r2SCAN meta-GGA predicts that ordered HgS0.6Se0.4 (I-4m2) has a mean atomic volume of 27.5 Å³/atom.

DFT (PBE) gives ordered Sn0.5Ge0.5O2 (Pmn21) (+1.12% [001]/[100] shear strain) (remark: doubtful: the differences between the cells may be largely numerical noise or rounding) a directionally averaged hole effective mass (harmonic mean) of 1.517 mₑ.

DFT (PBEsol) gives ScNbAs2 (P-6m2) (at a pressure of 10 GPa) a mean atomic volume of 17.3 Å³/atom.

DFT (PBE) gives MgPd3 (Cmmm) (-2.4% uniaxial strain parallel to [001]) (remark: doubtful) a strain energy of 2.362 meV/atom.